Within DFT (LDA), the chromium zirconium niobium nitride CrZr4NbN6 (No. 164) is found to have a net moment of 0.15 μB/atom.